{"compound": "perovskite LaVO₃", "space_group": "#62", "system": "double counting: following, bands: r2scan, kelvin: 600, wavelength: 633", "method": "r2SCAN+DMFT at 600 K with a U on the anions, paramagnetic, at long wavelengths", "DMFT refractive index n in the long-wavelength limit": 2.06}
{"compound": "NiMn₂GeO₆", "space_group": "#146", "system": "double counting: following, bands: r2scan, kelvin: 600, wavelength: 633", "method": "r2SCAN+DMFT at 600 K with no U on the anions, paramagnetic, at long wavelengths", "DMFT refractive index n in the long-wavelength limit": 2.19}
{"compound": "rock-salt MnO", "space_group": "Fm-3m", "method": "PBEsol+DMFT at 600 K with no U on the anions, paramagnetic, at long wavelengths", "DMFT refractive index n in the long-wavelength limit": 2.03, "measured": "refractive index 2.19 (manganosite, green light)"}
{"compound": "ilmenite NiTiO3", "space_group": "R-3", "method": "r2SCAN+DMFT at 600 K with no U on the anions, paramagnetic, at long wavelengths", "DMFT refractive index n in the long-wavelength limit": 2.27}
{"compound": "YTiO₃", "space_group": "#1", "system": "double counting: following, bands: r2scan, kelvin: 600, wavelength: 633", "method": "r2SCAN+DMFT at 600 K with no U on the anions, paramagnetic, at long wavelengths", "DMFT refractive index n in the long-wavelength limit": 2.79}
{"compound": "Ti2VO6", "space_group": "P42/m", "system": "double counting: following, bands: r2scan, kelvin: 600, wavelength: 633", "method": "r2SCAN+DMFT at 600 K with no U on the anions, paramagnetic, at long wavelengths", "DMFT refractive index n in the long-wavelength limit": 2.75}
{"compound": "CuCrS₂", "space_group": "#166", "method": "r2SCAN+DMFT at 600 K with no U on the anions, paramagnetic, at long wavelengths", "DMFT refractive index n in the long-wavelength limit": 3.21}
{"compound": "NiTeO₃", "space_group": "#148", "system": "double counting: following, bands: r2scan, kelvin: 600, wavelength: 633", "method": "r2SCAN+DMFT at 600 K with no U on the anions, paramagnetic, at long wavelengths", "DMFT refractive index n in the long-wavelength limit": 2.03}
{"compound": "BaCo₂Sb₂O₈", "space_group": "#148", "system": "double counting: following, bands: pbesol, kelvin: 600, wavelength: 633", "method": "PBEsol+DMFT at 600 K with no U on the anions, paramagnetic, at long wavelengths", "DMFT refractive index n in the long-wavelength limit": 2.16}
{"compound": "triclinic NiV₂O₆", "method": "r2SCAN+DMFT at 600 K with no U on the anions, paramagnetic, at long wavelengths", "DMFT refractive index n in the long-wavelength limit": 2.41}